Zr5Ir6In (Immm) by r2SCAN => DOS at EF 0.62 per eV per atom
BaPtZn2 (R-3m) by r2SCAN => imaginary part of the interband dielectric function at 0.5 eV 33, imaginary part of the interband dielectric function at 0.75 eV 30, imaginary part of the interband dielectric function at 1 eV 28, imaginary part of the interband dielectric function at 1.25 eV 21, imaginary part of the interband dielectric function at 1.5 eV 17, imaginary part of the interband dielectric function at 2 eV 9.8
AcNiZn (No. 187) by r2SCAN => shortest Ni–Zn distance 2.49 angstrom, shortest Ac–Ni distance 3.26 angstrom
Ba3Ag2Sn2 (C2/m) by r2SCAN => shear elastic modulus 14.1 GPa, Young's modulus of elasticity 36.7 GPa, negative ratio of transverse to axial strain 0.30, mass per unit volume 5.75 g/cm3, incompressibility K 30.4 GPa, universal anisotropy index (5G_V/GR + KV/KR − 6) 0.50
CuAlTeO6 (No. 102) by r2SCAN => absolute value of the nuclear quadrupole coupling constant of aluminum 2.86 MHz, highest zero-field quadrupole resonance frequency of the Al nuclei 0.856 MHz, principal component of the electric field gradient at the tellurium site -4.29 ×10²¹ V/m², electric field gradient asymmetry η at the tellurium nucleus 0.73
TaFeSi2 (Immm) by r2SCAN => 5d-projected local density of states at the Fermi level per eV per tantalum atom 0.49, 3d-projected local density of states at the Fermi level per eV per iron atom 0.64, 3p-projected local density of states at the Fermi level per eV per silicon atom 0.098
LaNiRhSn2 (No. 129) by r2SCAN => DOS at EF with SOC 0.68 per eV per atom
TaRh5Al4 (No. 123) by r2SCAN => shortest Rh–Al distance 2.55 angstrom, shortest Ta–Rh distance 2.81 angstrom
Ti4C3P (No. 194) by r2SCAN => shortest Ti–C distance 2.11 angstrom, shortest Ti–P distance 2.51 angstrom
Ba4Fe2PtO10 (No. 64) by r²SCAN+U shifted to the HSE06 gap => theoretical absorption onset relative to the band gap 0.02 eV, E_onset (direct absorption, α = 10/μm) 0.99 eV, ideal solar cell efficiency η (thickness L = 0.5 μm, direct absorption) 30.0 %
CsCl-type TmIn by r2SCAN => 5d orbital population per Tm atom (occupied states) 2.1, EF-referenced center of mass of the occupied Tm 5d partial DOS -2.25 eV, 5s orbital population per In atom (occupied states) 1.1, EF-referenced center of mass of the occupied In 5s partial DOS -6.08 eV, 5p orbital population per In atom (occupied states) 2.2, EF-referenced center of mass of the occupied In 5p partial DOS -2.57 eV
Ti2TaVC4 (No. 10) by r2SCAN (remark: metallic, and in good metals electrons carry most of the heat) => κel at 300 K from the Wiedemann–Franz relation 23 W m⁻¹ K⁻¹, bulk-to-shear modulus ratio 1.32, P-wave velocity VP 8.62 km s⁻¹, shear wave velocity 5.30 km s⁻¹, average elastic wave velocity vm 5.85 km s⁻¹, Debye temperature (ΘD) 805 K, amorphous limit of the lattice thermal conductivity 2.3 W m⁻¹ K⁻¹
Pd3CuSb8 (No. 148) by r2SCAN => ωp 3.24 eV, rms band velocity at the Fermi level 5.11 ×10⁵ m/s, product of resistivity and mean free path 25.4 ×10⁻¹⁶ Ω m², minimum plasma frequency 3.19 eV, maximum Drude plasma frequency 3.36 eV, ρ0λ along the best axis 24.8 ×10⁻¹⁶ Ω m²
CaSnSe2 (No. 123) by r²SCAN+rVV10 => DOS at EF 0.002 per eV per atom
K2Co3(SO4)3(OH)2·2H2O (No. 36) by r²SCAN+U => C11 68.9 GPa, C12 32.6 GPa, C13 30.1 GPa, C22 76.3 GPa, C23 32.7 GPa, C33 88.6 GPa
Li2GdIO6 (No. 148) by r2SCAN => electron eff. mass (ab plane) 1.2 mₑ, electron effective mass along the c axis 0.66 mₑ